Computed values

## exchange reaction Mo(CH2CHCH2)4(g) + Al(CH3)3(g) → Mo(CH2CHCH2)3(CH3)(g) + Al(CH2CHCH2)(CH3)2(g)
PBE0-D3(BJ)//ωB97X-D3(BJ) results
remark: not checked against measurements
ΔrH(298 K): 69.6 kJ mol⁻¹